DFT results

crystal; symmetry; system; method; result
L21 TiCu2Al; -; ε_biax = +2.4% in the (111) plane; HSE03; "electronic DOS in a window of about ±0.2 eV centered on the Fermi energy 0.359 states/eV per atom; mean carrier speed at the Fermi energy 6.112 10⁵ m/s"
Fr3Cs2AgSbP; R3m, No. 160; -; PBEsol; ΔH_f -0.3 eV/atom